We ran PBE+U on Lu2NiSi4O12 in C2/m and found that its a is 6.891 Å, its b lattice parameter is 14.41 Å, its unit-cell edge length c is 4.783 Å and its conventional-cell β is 101.5 deg.

When SrPbZrTiO6 in P4mm (-3% uniaxial strain along [001]) is calculated with DFT-PBEsol, the a is 4.023 Å, the unit-cell edge length c is 8.042 Å, the theoretical density is 6.760 g/cm3, the average nearest-neighbor distance is 2.089 Å, the smallest first-neighbour distance of titanium is 1.787 Å and the maximum distance from Ti to its first-shell neighbors is 2.016 Å.

When B2NP in Pmm2 (at 1 GPa) is calculated with PBE+D3(BJ), the a is 2.821 Å, the b lattice parameter is 6.554 Å, the unit-cell edge length c is 5.025 Å, the theoretical density is 2.380 g/cm3, the average nearest-neighbor distance is 1.554 Å and the smallest first-neighbour distance of boron is 1.447 Å.

We ran DFT-PBE on Sc4Mn2In5 in Ibam and found that its a is 9.093 Å, its b lattice parameter is 18.59 Å and its unit-cell edge length c is 5.615 Å.

When CoNi3B2 in Fmm2 (-1.5% uniaxial strain along [001]) is calculated with DFT-PBE, the a is 4.255 Å, the b lattice parameter is 7.070 Å, the unit-cell edge length c is 6.937 Å, the theoretical density is 8.169 g/cm3, the average nearest-neighbor distance is 2.116 Å and the smallest first-neighbour distance of cobalt is 2.130 Å.

Experimentally, SiO2 (high-temperature quartz, P6222) at ambient pressure has a = 5, c = 5.46 Å (high-temperature phase, above 573 C). Experimentally, SiO2 (β-quartz, P6222) at ambient pressure has a density of 2533 kg/m³ (high-temperature phase). When silica in P6222 (at 4 GPa) is calculated with DFT-r2SCAN, the a is 5.009 Å, the unit-cell edge length c is 5.514 Å, the theoretical density is 2.498 g/cm3 and the average nearest-neighbor distance is 1.599 Å.

We ran DFT-PBEsol on InAlN2 in Pmc21 and found that its a is 3.295 Å, its b lattice parameter is 5.758 Å, its unit-cell edge length c is 5.374 Å, its theoretical density is 5.531 g/cm3 and its average nearest-neighbor distance is 1.958 Å.

When Zn2HfSnO6 in R3 is calculated with DFT-PBEsol, the a is 5.272 Å, the unit-cell edge length c is 14.19 Å, the theoretical density is 7.644 g/cm3, the average nearest-neighbor distance is 2.002 Å, the smallest first-neighbour distance of oxygen is 1.983 Å and the maximum distance from O to its first-shell neighbors is 2.318 Å.

When Pd2AuAg in C2/m (at 15 GPa) is calculated with DFT-PBE, the a is 9.208 Å, the b lattice parameter is 2.774 Å, the unit-cell edge length c is 4.822 Å, the theoretical density is 14.17 g/cm3, the average nearest-neighbor distance is 2.773 Å and the smallest first-neighbour distance of palladium is 2.772 Å.

When GeSi5 in P3m1 (at 2 GPa) is calculated with DFT-PBEsol, the a is 3.848 Å, the unit-cell edge length c is 9.414 Å, the theoretical density is 2.930 g/cm3, the average nearest-neighbor distance is 2.345 Å, the smallest first-neighbour distance of germanium is 2.369 Å and the maximum distance from Ge to its first-shell neighbors is 2.390 Å.

When Fe3RhN in Pm-3m (-1.6% biaxial strain in the (111) plane) is calculated with DFT (LDA), the a is 3.690 Å, the theoretical density is 9.409 g/cm3, the average nearest-neighbor distance is 1.993 Å, the smallest first-neighbour distance of rhodium is 2.583 Å, the maximum distance from Rh to its first-shell neighbors is 2.634 Å and the out-of-plane strain normal to (111) is 1.286 %.

When Bi3Sb3Se4S2 in P3m1 (at 1.5 GPa) is calculated with r2SCAN+D3(BJ), the a is 4.072 Å, the unit-cell edge length c is 22.50 Å, the theoretical density is 7.051 g/cm3, the average nearest-neighbor distance is 2.826 Å, the smallest first-neighbour distance of selenium is 2.806 Å and the maximum distance from Se to its first-shell neighbors is 3.057 Å.

We ran DFT-PBE on Ni2Hg3P10 in R3m and found that its a is 7.418 Å and its unit-cell edge length c is 18.03 Å.

When Ti2GaSeS2 in C2 (+2.4% uniaxial strain along [010]) is calculated with DFT-PBEsol, the a is 7.444 Å, the b lattice parameter is 6.074 Å, the unit-cell edge length c is 4.618 Å, the theoretical density is 5.204 g/cm3, the average nearest-neighbor distance is 2.468 Å and the smallest first-neighbour distance of gallium is 2.461 Å.

When Sn3ZnO4 in Cm is calculated with rev-vdW-DF2, the a is 5.538 Å, the b lattice parameter is 4.181 Å, the unit-cell edge length c is 22.98 Å, the theoretical density is 6.061 g/cm3, the average nearest-neighbor distance is 2.157 Å and the conventional-cell β is 90.58 deg.

When a sheet of InGaSSe is calculated with DFT-PBE, the a is 3.846 Å, the average nearest-neighbor distance is 2.530 Å, the vertical height h between the lowest and highest atoms is 5.046 Å, the smallest first-neighbour distance of sulfur is 2.438 Å and the maximum distance from S to its first-shell neighbors is 2.438 Å.